Calculated properties

Task: estimate the r2SCAN result for an O atom (bonded to 2 Ga and 1 Zn; 3.70 Å from the defect) at an O vacancy holding one H (charge -1; as H on metal; the missing O was bonded to 2 In and 1 Zn; nearest metals In at 1.9 Å, In at 2.0 Å, In at 2.6 Å, Ga at 3.2 Å and Ga at 3.3 Å) in a-InGaZnO₄ (cooling rate 270 K/ps) (remark: not checked against measurements; a learned potential made the glass; metals trap two of the electrons, and in HSE06 such forms are almost never as stable as charge +1; includes a lasting rearrangement of the glass; without the cell's charged background, about 0.2 eV higher per unit of positive charge; with the core hole its sign may differ).
Answer: O 1s binding energy shift without final-state effects, relative to the O average in the defect-free film 0.64 eV and O 1s binding energy shift in the initial-state approximation, relative to the same atom without the defect 0.26 eV

Task: estimate the r2SCAN result for an O atom (bonded to 2 Ga and 2 Zn; 2.48 Å from the defect) (the higher in shift of 2 such) at an O vacancy holding two H (charge 0; as two H on metals; the missing O was bonded to 1 Ga and 3 Zn; nearest metals Ga at 1.8 Å, Zn at 2.0 Å, Zn at 2.2 Å, Zn at 2.2 Å and Ga at 3.0 Å) in amorphous mixed oxide of indium, gallium and zinc in the atomic proportions 1:3:2 (remark: not checked against measurements; a learned potential made the glass; with the core hole its sign may differ).
Answer: O 1s binding energy shift without final-state effects, relative to the O average in the defect-free film 0.44 eV and O 1s binding energy shift in the initial-state approximation, relative to the same atom without the defect 0.39 eV

Q: What does r2SCAN give for an O atom (bonded to 2 In and 1 Ga; 2.65 Å from the defect) at an O vacancy (charge +2; the missing O was bonded to 3 In; nearest metals In at 2.6 Å, In at 2.6 Å, In at 2.7 Å, In at 3.1 Å and In at 3.5 Å) in amorphous mixed oxide of indium, gallium and zinc in the atomic proportions 3:1:1 (remark: not checked against measurements; a learned potential made the glass; without the cell's charged background, about 0.2 eV higher per unit of positive charge; with the core hole its sign may differ)?
A: The O 1s binding energy shift without final-state effects, relative to the O average in the defect-free film is 0.27 eV and the O 1s binding energy shift in the initial-state approximation, relative to the same atom without the defect is 0.35 eV.

Q: What does r2SCAN give for an O atom (bonded to 3 In and 1 Zn; 2.97 Å from the defect) at an O vacancy holding one H (charge +1; as H on metal; the missing O was bonded to 3 In and 1 Zn; nearest metals In at 2.0 Å, In at 2.3 Å, In at 2.5 Å, Zn at 2.6 Å and Zn at 2.6 Å) in amorphous In-Zn oxide (In:Zn = 1:1) (remark: not checked against measurements; a learned potential made the glass; without the cell's charged background, about 0.2 eV higher per unit of positive charge; with the core hole its sign may differ)?
A: The O 1s binding energy shift without final-state effects, relative to the O average in the defect-free film is -0.22 eV and the O 1s binding energy shift in the initial-state approximation, relative to the same atom without the defect is -0.22 eV.

Task: estimate the r2SCAN result for an O atom (bonded to 1 In, 1 Ga and 1 Zn; to 1 In and 2 Zn without the defect; 2.78 Å from the defect) at an O vacancy holding one H (charge +1; as H on metal; the missing O was bonded to 1 In, 2 Ga and 1 Zn; nearest metals Ga at 1.8 Å, Zn at 1.9 Å, In at 2.6 Å, Ga at 2.9 Å and Ga at 3.3 Å) in amorphous mixed oxide of indium, gallium and zinc in the atomic proportions 1:3:6 (remark: not checked against measurements; a learned potential made the glass; includes a lasting rearrangement of the glass; without the cell's charged background, about 0.2 eV higher per unit of positive charge; with the core hole its sign may differ).
Answer: O 1s binding energy shift without final-state effects, relative to the O average in the defect-free film -0.12 eV and O 1s binding energy shift in the initial-state approximation, relative to the same atom without the defect 0.49 eV

Q: What does r2SCAN give for an O atom (bonded to 2 In and 2 Zn; 2.83 Å from the defect) at interstitial H (charge -1; as a hydroxyl; nearest metals Ga at 2.3 Å, Zn at 2.5 Å, In at 2.7 Å, In at 2.8 Å and Zn at 2.8 Å) in amorphous mixed oxide of indium, gallium and zinc in the atomic proportions 2:1:1 (remark: not checked against measurements; a learned potential made the glass; it may ionize in a larger cell; metals trap two of the electrons, and in HSE06 such forms are almost never as stable as charge +1; includes a lasting rearrangement of the glass; without the cell's charged background, about 0.2 eV higher per unit of positive charge; with the core hole its sign may differ)?
A: The O 1s binding energy shift without final-state effects, relative to the O average in the defect-free film is -0.05 eV and the O 1s binding energy shift in the initial-state approximation, relative to the same atom without the defect is -0.12 eV.

Task: estimate the r2SCAN result for an O atom (bonded to 2 In and 2 Zn; 3.55 Å from the defect) at an O vacancy holding one H (charge +1; as H on metal; the missing O was bonded to 1 In and 2 Zn; nearest metals Zn at 1.9 Å, In at 2.0 Å, Zn at 2.0 Å, In at 3.2 Å and Zn at 3.3 Å) in amorphous InZnO_x (In/Zn = 1/2) (remark: not checked against measurements; a learned potential made the glass; without the cell's charged background, about 0.2 eV higher per unit of positive charge; with the core hole its sign may differ).
Answer: O 1s binding energy shift without final-state effects, relative to the O average in the defect-free film 0.30 eV and O 1s binding energy shift in the initial-state approximation, relative to the same atom without the defect -0.01 eV

Task: estimate the r2SCAN result for an O atom (bonded to 3 Ga; 2.50 Å from the defect) at an O vacancy holding two H (charge 0; as two H on metals; the missing O was bonded to 1 In and 2 Ga; nearest metals Ga at 1.8 Å, In at 2.1 Å, Ga at 2.9 Å, Ga at 3.0 Å and Ga at 3.3 Å) in amorphous InGaO_x (In/Ga = 1/1) (remark: not checked against measurements; a learned potential made the glass; includes a lasting rearrangement of the glass; with the core hole its sign may differ).
Answer: O 1s binding energy shift without final-state effects, relative to the O average in the defect-free film -0.19 eV and O 1s binding energy shift in the initial-state approximation, relative to the same atom without the defect 0.06 eV

Task: estimate the r2SCAN result for an O atom (bonded to 3 In and 1 Ga; to 3 In without the defect; 3.32 Å from the defect) at an O vacancy (charge +2; the missing O was bonded to 2 In, 1 Ga and 1 Zn; nearest metals Zn at 1.8 Å, Ga at 2.5 Å, In at 2.6 Å, In at 2.7 Å and Zn at 3.5 Å) in amorphous mixed oxide of indium, gallium and zinc in the atomic proportions 4:2:3 (remark: not checked against measurements; a learned potential made the glass; the structure isn't a minimum in HSE06; without the cell's charged background, about 0.2 eV higher per unit of positive charge; with the core hole its sign may differ).
Answer: O 1s binding energy shift without final-state effects, relative to the O average in the defect-free film 0.21 eV and O 1s binding energy shift in the initial-state approximation, relative to the same atom without the defect 0.58 eV

Task: estimate the r2SCAN result for an O atom (bonded to 2 Ga and 1 Zn; 2.89 Å from the defect) at interstitial H (charge -1; as a hydroxyl; nearest metals Ga at 2.2 Å, Ga at 2.4 Å, Zn at 2.4 Å, Zn at 2.6 Å and Zn at 2.7 Å) in amorphous Ga-Zn oxide (Ga:Zn = 1:1) (remark: not checked against measurements; a learned potential made the glass; metals trap two of the electrons, and in HSE06 such forms are almost never as stable as charge +1; includes a lasting rearrangement of the glass; without the cell's charged background, about 0.2 eV higher per unit of positive charge; with the core hole its sign may differ).
Answer: O 1s binding energy shift without final-state effects, relative to the O average in the defect-free film 0.20 eV and O 1s binding energy shift in the initial-state approximation, relative to the same atom without the defect 0.17 eV

Task: estimate the r2SCAN result for an O atom (bonded to 3 In; 2.03 Å from the defect) at interstitial H (charge +1; as a hydroxyl; nearest metals Zn at 2.4 Å, Zn at 2.6 Å, In at 2.7 Å, In at 2.7 Å and In at 2.8 Å) in amorphous In-Ga-Zn oxide (In:Ga:Zn = 2:2:1) (remark: not checked against measurements; a learned potential made the glass; without the cell's charged background, about 0.2 eV higher per unit of positive charge; with the core hole its sign may differ).
Answer: O 1s binding energy shift without final-state effects, relative to the O average in the defect-free film -0.22 eV and O 1s binding energy shift in the initial-state approximation, relative to the same atom without the defect -0.01 eV

Q: What does r2SCAN give for an O atom (bonded to 2 In and 1 Ga; 3.67 Å from the defect) at interstitial H (charge -1; as a hydroxyl; nearest metals Ga at 2.4 Å, Zn at 2.5 Å, Zn at 2.5 Å, In at 2.6 Å and Ga at 2.8 Å) in amorphous mixed oxide of indium, gallium and zinc in the atomic proportions 1:2:1 (remark: not checked against measurements; a learned potential made the glass; metals trap two of the electrons, and in HSE06 such forms are almost never as stable as charge +1; without the cell's charged background, about 0.2 eV higher per unit of positive charge; with the core hole its sign may differ)?
A: The O 1s binding energy shift without final-state effects, relative to the O average in the defect-free film is -0.32 eV and the O 1s binding energy shift in the initial-state approximation, relative to the same atom without the defect is -0.11 eV.